First-principles data

crystal; symmetry; method; remark; enthalpy of mixing ΔH_mix from the P21/m end members RbNaCuP and RbNaCuSb [meV/atom]
monoclinic Rb₂Na₂Cu₂SbP; Pm; r2SCANh; doubtful: it includes the strain energy of another functional's geometry; 2.247